Calculated properties

| formula | symmetry | theory | frequency of the lowest Γ-point optical mode (negative values denote imaginary frequencies) [cm⁻¹] |
|---|---|---|---|
| Ba4Hg | I4/m | PBEsol | 45.27 |